First-principles data

When the Na-Au-Ga compound NaAuGa3 in I4mm, no. 107 is calculated with r²SCAN, the mean Bader basin volume (Na) is 9.5 Å³, the mean Bader basin volume (Au) is 29.6 Å³ and the mean Bader basin volume (Ga) is 19.9 Å³. When the Ta-Mn compound Ta5Mn in C2/m, no. 12 is calculated with r²SCAN, the mean Bader basin volume (Ta) is 17.2 Å³ and the mean Bader basin volume (Mn) is 14.8 Å³. We ran r²SCAN on the Ca-Ag-Sn compound CaAgSn in P-6m2, no. 187 and found that its mean Bader basin volume (Ca) is 14.5 Å³, its mean Bader basin volume (Ag) is 26.9 Å³ and its mean Bader basin volume (Sn) is 32.2 Å³. When AuBiSb in C2 is calculated with r2SCAN+rVV10, the mean Bader basin volume (Au) is 26.4 Å³, the mean Bader basin volume (Bi) is 30.1 Å³ and the mean Bader basin volume (Sb) is 28.4 Å³. When the potassium protactinium neptunium sulfide K2PaNp2S6 in C2/m, no. 12 is calculated with r2SCAN+rVV10, the mean Bader basin volume (K) is 22.0 Å³, the mean Bader basin volume (Pa) is 20.4 Å³, the mean Bader basin volume (Np) is 21.2 Å³ and the mean Bader basin volume (S) is 34.2 Å³. We ran r²SCAN on Zr2AuGa in P4/mmm and found that its mean Bader basin volume (Zr) is 15.7 Å³, its mean Bader basin volume (Au) is 25.3 Å³ and its mean Bader basin volume (Ga) is 19.8 Å³. We ran r²SCAN on NiAu2Sn4 in R-3m and found that its mean Bader basin volume (Ni) is 14.1 Å³, its mean Bader basin volume (Au) is 24.4 Å³ and its mean Bader basin volume (Sn) is 22.7 Å³. When AlCr2VO6 in R3 is calculated with r2SCAN+U, the mean Bader basin volume (Al) is 3.2 Å³, the mean Bader basin volume (Cr) is 7.7 Å³, the mean Bader basin volume (V) is 7.8 Å³ and the mean Bader basin volume (O) is 11.5 Å³. We ran r²SCAN on Sc5AgAu4 in P4/mmm and found that its mean Bader basin volume (Sc) is 11.2 Å³, its mean Bader basin volume (Ag) is 26.8 Å³ and its mean Bader basin volume (Au) is 28.0 Å³. When Gd4PtCd in F-43m is calculated with r²SCAN, the mean Bader basin volume (Gd) is 24.5 Å³, the mean Bader basin volume (Pt) is 34.0 Å³ and the mean Bader basin volume (Cd) is 33.0 Å³. When copper antimony disulfide in P-1, no. 2 is calculated with r2SCAN+rVV10, the mean Bader basin volume (Cu) is 16.0 Å³, the mean Bader basin volume (Sb) is 22.7 Å³ and the mean Bader basin volume (S) is 26.2 Å³. We ran r²SCAN on O13Si3SrY4 in P6_3, no. 173 and found that its mean Bader basin volume (Sr) is 15.2 Å³, its mean Bader basin volume (Y) is 12.6 Å³, its mean Bader basin volume (Si) is 2.7 Å³ and its mean Bader basin volume (O) is 14.5 Å³. When Cs3TiBr6 in C2/c is calculated with r2SCAN+U+rVV10, the mean Bader basin volume (Cs) is 38.3 Å³, the mean Bader basin volume (Ti) is 10.5 Å³ and the mean Bader basin volume (Br) is 40.0 Å³. We ran r²SCAN on the Ca-Ir-Zn-Al compound Ca2Ir2ZnAl in Ibam, no. 72 and found that its mean Bader basin volume (Ca) is 14.3 Å³, its mean Bader basin volume (Ir) is 35.5 Å³, its mean Bader basin volume (Zn) is 13.8 Å³ and its mean Bader basin volume (Al) is 6.4 Å³. We ran r²SCAN on the lithium neptunium hafnium sulfide LiNpHfS4 in Imma, no. 74 and found that its mean Bader basin volume (Li) is 4.2 Å³, its mean Bader basin volume (Np) is 20.6 Å³, its mean Bader basin volume (Hf) is 12.4 Å³ and its mean Bader basin volume (S) is 32.4 Å³. When the barium lanthanum iridium oxide Ba4LaIr3O12 in C2/m, no. 12 is calculated with r²SCAN, the mean Bader basin volume (Ba) is 23.6 Å³, the mean Bader basin volume (La) is 17.4 Å³, the mean Bader basin volume (Ir) is 11.5 Å³ and the mean Bader basin volume (O) is 13.4 Å³. We ran r²SCAN on the W-Ru compound WRu3 in Pmm2, no. 25 and found that its mean Bader basin volume (W) is 13.4 Å³ and its mean Bader basin volume (Ru) is 14.3 Å³. When the calcium gold antimonide Ca2AuSb in Fm-3m, no. 225 is calculated with r2SCAN+rVV10, the mean Bader basin volume (Ca) is 14.3 Å³, the mean Bader basin volume (Au) is 33.9 Å³ and the mean Bader basin volume (Sb) is 40.8 Å³. When the V-Rh-Ir compound VRh2Ir in Ama2, no. 40 is calculated with r²SCAN, the mean Bader basin volume (V) is 8.8 Å³, the mean Bader basin volume (Rh) is 14.5 Å³ and the mean Bader basin volume (Ir) is 16.3 Å³. We ran r²SCAN on O9P2Sn4 in P-1, no. 2 and found that its mean Bader basin volume (Sn) is 25.9 Å³, its mean Bader basin volume (P) is 2.8 Å³ and its mean Bader basin volume (O) is 16.8 Å³. When the Ti-Ta-Fe compound TiTa3Fe4 in P4/mmm, no. 123 is calculated with r²SCAN, the mean Bader basin volume (Ti) is 10.1 Å³, the mean Bader basin volume (Ta) is 14.6 Å³ and the mean Bader basin volume (Fe) is 14.7 Å³. When the potassium lithium palladium fluoride KLi4Pd3F12 in Im-3, no. 204 is calculated with r²SCAN, the mean Bader basin volume (K) is 15.9 Å³, the mean Bader basin volume (Li) is 3.0 Å³, the mean Bader basin volume (Pd) is 14.4 Å³ and the mean Bader basin volume (F) is 12.5 Å³. We ran r2SCAN+rVV10 on Mo3Se4Te4W in P3m1, no. 156 and found that its mean Bader basin volume (W) is 16.2 Å³, its mean Bader basin volume (Mo) is 14.8 Å³, its mean Bader basin volume (Te) is 28.6 Å³ and its mean Bader basin volume (Se) is 25.3 Å³. When C10H12Cl2N2 in P2_1/c, no. 14 is calculated with r2SCAN+rVV10, the mean Bader basin volume (C) is 10.6 Å³, the mean Bader basin volume (H) is 4.6 Å³, the mean Bader basin volume (N) is 12.6 Å³ and the mean Bader basin volume (Cl) is 33.9 Å³.